Within HSE06 on r2SCAN geometries, a Zn atom (bonded to 5 O; to 4 O without the defect; 3.67 Å from the defect) at an O vacancy holding one H (charge -1; as H on metal; the missing O was bonded to 4 Zn; nearest metals Zn at 1.7 Å, Zn at 1.8 Å, Zn at 2.3 Å, Zn at 3.2 Å and Zn at 3.4 Å) in amorphous oxide of In and Zn in the atomic ratio 1:2 (remark: such values missed their lab check; a learned potential made the glass; it may ionize in a larger cell; metals trap two of the electrons, and in HSE06 such forms are almost never as stable as charge +1; includes a lasting rearrangement of the glass) is found to have a zinc-67 quadrupolar coupling C_Q of -21.4 MHz. Within LAK on r2SCAN geometries, a Zn atom (bonded to 4 O; to 3 O without the defect; 3.87 Å from the defect) at an O vacancy with one H 3.8 Å away (charge -1; as H on metal; the missing O was bonded to 1 In, 1 Ga and 2 Zn; the metals nearest to the vacant site are Zn at 1.6 Å, In at 1.6 Å, Zn at 2.1 Å, Zn at 2.4 Å and Ga at 2.9 Å) in a-In–Ga–Zn–O with cation ratio In:Ga:Zn = 1:1:4 (remark: such values missed their lab check; a learned potential made the glass; it may ionize in a larger cell; metals trap two of the electrons, and in HSE06 such forms are almost never as stable as charge +1) is found to have a zinc-67 quadrupolar coupling C_Q of 31.8 MHz. Within LAK on r2SCAN geometries, a Zn atom (bonded to 5 O at 2.00 to 2.17 Å) in amorphous oxide of In and Zn in the atomic ratio 1:1 (quenched structure 6, no defects) (remark: such values missed their lab check; a learned potential made the glass; the sign means little, as η is near 1) is found to have a zinc-67 quadrupolar coupling C_Q of -17.0 MHz. Within LAK on r2SCAN geometries, a Zn atom (bonded to 4 O at 1.93 to 2.00 Å) in amorphous oxide of Ga and Zn in the atomic ratio 2:1 (quenched structure 5, no defects) (remark: such values missed their lab check; a learned potential made the glass; the sign means little, as η is near 1) is found to have a zinc-67 quadrupolar coupling C_Q of -8.4 MHz. A Zn atom (bonded to 4 O; 3.95 Å from the defect) at interstitial H (charge +1; as a hydroxyl; nearest metals Ga at 2.3 Å, Zn at 2.3 Å, Zn at 2.7 Å, Ga at 2.8 Å and In at 3.0 Å) in low-density amorphous InGaZnO₄ (5.53 g/cm³) was studied in DFT (r2SCAN) (remark: such values missed their lab check; a learned potential made the glass), where its zinc-67 quadrupolar coupling C_Q equals -20.1 MHz and its electric field gradient asymmetry parameter equals 0.46. A Zn atom (bonded to 4 O at 1.88 to 2.14 Å) in amorphous Ga-Zn oxide (Ga:Zn = 1:2) (defect-free, quenched sample 6) was studied in LAK on r2SCAN geometries (remark: such values missed their lab check; a learned potential made the glass), where its zinc-67 quadrupolar coupling C_Q equals 27.2 MHz. A Zn atom (bonded to 4 O; 3.42 Å from the defect) at an O vacancy with one H 2.2 Å away (charge -1; as H on metal; the missing O was bonded to 2 In and 2 Ga; the metals nearest to the vacant site are In at 1.5 Å, Zn at 1.7 Å, In at 2.3 Å, Ga at 2.8 Å and Ga at 3.7 Å) in a-In–Ga–Zn–O with cation ratio In:Ga:Zn = 4:2:3 was studied in LAK on r2SCAN geometries (remark: such values missed their lab check; a learned potential made the glass; metals trap two of the electrons, and in HSE06 such forms are almost never as stable as charge +1), where its zinc-67 quadrupolar coupling C_Q equals -25.5 MHz. A Zn atom (bonded to 4 O at 1.91 to 2.09 Å) in a-In–Ga–Zn–O with cation ratio In:Ga:Zn = 2:1:2 (quenched structure 7, no defects) was studied in r2SCAN with semicore states (remark: such values missed their lab check; a learned potential made the glass; the sign means little, as η is near 1), where its zinc-67 quadrupolar coupling C_Q equals -27.4 MHz. A Zn atom (bonded to 4 O; 2.23 Å from the defect) at interstitial H (charge +1; as a hydroxyl; nearest metals Zn at 2.2 Å, Zn at 2.3 Å, Zn at 2.5 Å, Zn at 2.8 Å and Zn at 2.9 Å) in amorphous In-Zn oxide (In:Zn = 1:5) was studied in DFT (r2SCAN) (remark: such values missed their lab check; a learned potential made the glass; the sign means little, as η is near 1), where its zinc-67 quadrupolar coupling C_Q equals -20.0 MHz and its electric field gradient asymmetry parameter equals 0.95. A Zn atom (bonded to 4 O; 3.37 Å from the defect) at interstitial H (charge -1; as H on metal; nearest metals Zn at 1.7 Å, In at 1.8 Å, Zn at 2.7 Å, Zn at 2.8 Å and Zn at 3.0 Å) in a-In–Ga–Zn–O with cation ratio In:Ga:Zn = 2:1:3 was studied in LAK on r2SCAN geometries (remark: such values missed their lab check; a learned potential made the glass; usually not the lowest form at this charge; includes a lasting rearrangement of the glass; the sign means little, as η is near 1), where its zinc-67 quadrupolar coupling C_Q equals -24.7 MHz. Within DFT (r2SCAN), a Zn atom (bonded to 4 O; 3.04 Å from the defect) at interstitial H (charge +1; as a hydroxyl; nearest metals Ga at 2.4 Å, Ga at 2.5 Å, Ga at 2.5 Å, Zn at 3.0 Å and Ga at 3.1 Å) in amorphous oxide of Ga and Zn in the atomic ratio 5:1 (remark: such values missed their lab check; a learned potential made the glass) is found to have a zinc-67 quadrupolar coupling C_Q of 16.1 MHz and an electric field gradient asymmetry parameter of 0.37. Within r2SCAN with semicore states, a Zn atom (bonded to 4 O at 1.96 to 2.15 Å) in amorphous oxide of Ga and Zn in the atomic ratio 1:5 (quenched structure 7, no defects) (remark: such values missed their lab check; a learned potential made the glass) is found to have a zinc-67 quadrupolar coupling C_Q of -15.1 MHz. A Zn atom (bonded to 3 O; to 4 O without the defect; 2.73 Å from the defect) at an O vacancy holding one H (charge +1; as H on metal; the missing O was bonded to 3 In and 1 Zn; nearest metals In at 2.3 Å, In at 2.4 Å, In at 2.4 Å, Zn at 2.7 Å and In at 2.9 Å) in amorphous oxide of In and Zn in the atomic ratio 2:1 was studied in HSE06 on r2SCAN geometries (remark: such values missed their lab check; a learned potential made the glass; the structure isn't a minimum in HSE06; includes a lasting rearrangement of the glass), where its zinc-67 quadrupolar coupling C_Q equals 54.5 MHz. Within DFT (r2SCAN), a Zn atom (with a share of the trapped electrons; neighbours O at 1.90, 2.01 and 2.10 Å; nearest metal Zn at 2.49 Å; 4.36 Å from the defect) at interstitial H (charge -1; as a hydroxyl; nearest metals Zn at 2.2 Å, Zn at 2.4 Å, Zn at 2.5 Å, Zn at 2.5 Å and Zn at 2.6 Å) in amorphous oxide of In and Zn in the atomic ratio 1:3 (remark: such values missed their lab check; a learned potential made the glass; it may ionize in a larger cell; metals trap two of the electrons, and in HSE06 such forms are almost never as stable as charge +1) is found to have a zinc-67 quadrupolar coupling C_Q of 21.0 MHz and an electric field gradient asymmetry parameter of 0.70. A Zn atom (bonded to 4 O; 3.47 Å from the defect) at interstitial H (charge +1; as a hydroxyl; nearest metals In at 2.4 Å, In at 2.6 Å, Ga at 3.0 Å, In at 3.1 Å and In at 3.3 Å) in a-In–Ga–Zn–O with cation ratio In:Ga:Zn = 3:2:1 was studied in LAK on r2SCAN geometries (remark: such values missed their lab check; a learned potential made the glass), where its zinc-67 quadrupolar coupling C_Q equals -22.7 MHz. A Zn atom (bonded to 4 O; 3.48 Å from the defect) at interstitial H (charge -1; as H on metal; nearest metals Zn at 1.6 Å, Zn at 1.7 Å, Zn at 2.9 Å, Zn at 3.1 Å and Zn at 3.2 Å) in a-In–Ga–Zn–O with cation ratio In:Ga:Zn = 1:3:6 was studied in DFT (r2SCAN) (remark: such values missed their lab check; a learned potential made the glass; usually not the lowest form at this charge; includes a lasting rearrangement of the glass), where its zinc-67 quadrupolar coupling C_Q equals 12.0 MHz and its electric field gradient asymmetry parameter equals 0.89. Within HSE06 on r2SCAN geometries, a Zn atom (bonded to 4 O; 3.11 Å from the defect) at interstitial H (charge -1; as H on metal; nearest metals Ga at 1.6 Å, Zn at 2.2 Å, Ga at 2.5 Å, Zn at 2.9 Å and Zn at 3.0 Å) in amorphous oxide of Ga and Zn in the atomic ratio 1:1 (remark: such values missed their lab check; a learned potential made the glass; usually not the lowest form at this charge) is found to have a zinc-67 quadrupolar coupling C_Q of 18.6 MHz. A Zn atom (bonded to 4 O at 1.93 to 1.99 Å) in a-In–Ga–Zn–O with cation ratio In:Ga:Zn = 1:1:2 (quenched structure 7, no defects) was studied in LAK on r2SCAN geometries (remark: such values missed their lab check; a learned potential made the glass), where its zinc-67 quadrupolar coupling C_Q equals 30.5 MHz. A Zn atom (bonded to 5 O; to 4 O without the defect; 3.53 Å from the defect) at interstitial H (charge +1; as a hydroxyl; nearest metals Ga at 2.4 Å, Ga at 2.5 Å, Ga at 2.6 Å, In at 2.8 Å and Zn at 2.8 Å) in a-In–Ga–Zn–O with cation ratio In:Ga:Zn = 2:3:1 was studied in DFT (r2SCAN) (remark: such values missed their lab check; a learned potential made the glass), where its zinc-67 quadrupolar coupling C_Q equals 10.6 MHz and its electric field gradient asymmetry parameter equals 0.13. A Zn atom (bonded to 4 O; 3.66 Å from the defect) at an O vacancy holding one H (charge +1; as H on metal; the missing O was bonded to 3 In and 1 Zn; nearest metals Zn at 2.0 Å, In at 2.3 Å, In at 2.4 Å, In at 2.8 Å and In at 2.8 Å) in a-In–Ga–Zn–O with cation ratio In:Ga:Zn = 5:1:6 was studied in DFT (r2SCAN) (remark: such values missed their lab check; a learned potential made the glass; the sign means little, as η is near 1), where its zinc-67 quadrupolar coupling C_Q equals -17.3 MHz and its electric field gradient asymmetry parameter equals 0.98. Within HSE06 on r2SCAN geometries, a Zn atom (bonded to 4 O; 2.89 Å from the defect) at interstitial H (charge +1; as a hydroxyl; nearest metals Ga at 2.3 Å, Ga at 2.4 Å, Zn at 2.5 Å, Zn at 2.9 Å and Ga at 3.1 Å) in a-In–Ga–Zn–O with cation ratio In:Ga:Zn = 1:3:2 (remark: such values missed their lab check; a learned potential made the glass; includes a lasting rearrangement of the glass) is found to have a zinc-67 quadrupolar coupling C_Q of 15.0 MHz. A Zn atom (bonded to 4 O; 3.76 Å from the defect) at an O vacancy holding one H (charge -1; as H on metal; the missing O was bonded to 4 In; nearest metals In at 2.0 Å, In at 2.4 Å, Zn at 2.6 Å, In at 2.8 Å and In at 2.8 Å) in a-In–Ga–Zn–O with cation ratio In:Ga:Zn = 10:1:1 was studied in DFT (r2SCAN) (remark: such values missed their lab check; a learned potential made the glass; it may ionize in a larger cell; metals trap two of the electrons, and in HSE06 such forms are almost never as stable as charge +1; includes a lasting rearrangement of the glass; the sign means little, as η is near 1), where its zinc-67 quadrupolar coupling C_Q equals 6.0 MHz and its electric field gradient asymmetry parameter equals 0.98. Within LAK on r2SCAN geometries, a Zn atom (bonded to 4 O; 3.52 Å from the defect) at an O vacancy (charge 0; the missing O was bonded to 2 Ga and 2 Zn; nearest metals Ga at 1.3 Å, Zn at 1.8 Å, Zn at 2.0 Å, Ga at 2.4 Å and Ga at 3.2 Å) in a-In–Ga–Zn–O with cation ratio In:Ga:Zn = 1:2:1 (remark: such values missed their lab check; a learned potential made the glass; includes a lasting rearrangement of the glass) is found to have a zinc-67 quadrupolar coupling C_Q of 12.4 MHz.